Simulation summary

According to PBEsol on HSE06 geometries, a pair made of a Li dopant on an Al site and an O dopant on a N site in AlN (0 charge state, S = 1/2, symmetry close to Cs) has a net spin on all the Al atoms of 0.02 electrons, a net spin on all the Li atoms of 0.02 electrons, a net spin on all the N atoms of 0.95 electrons and a net spin on all the O atoms of 0.00 electrons.
According to r²SCAN on HSE06 geometries, a pair made of a Mg dopant on an Al site and a Mg dopant on an Al site in corundum (Al2O3) (q = 0, S = 1, ~Ci) has a net spin on all the Al atoms of -0.03 electrons, a net spin on all the Mg atoms of 0.00 electrons and a net spin on all the O atoms of 2.02 electrons.